Calculated properties

trigonal ScZr2Ir3 (#164) was studied in r²SCAN, where its free-carrier plasma energy without interband screening equals 6.28 eV, its minimum Drude plasma frequency over polarization directions equals 6.23 eV, its position of the lowest plasmon resonance equals 13.95 eV, its Q_LSP (−ε′/ε″) at 633 nm equals 0.24, its αs (opaque sample) equals 40 % and its T_vis of a 10 nm film equals 46 %.

Within r²SCAN, tetragonal Ca2CuAu4Si3 (#115) is found to have a free-carrier plasma energy without interband screening of 4.98 eV, a minimum Drude plasma frequency over polarization directions of 4.03 eV, a position of the lowest plasmon resonance of 13.22 eV, a Q_LSP (−ε′/ε″) at 633 nm of 0.40, an αs (opaque sample) of 39 % and a T_vis of a 10 nm film of 35 %.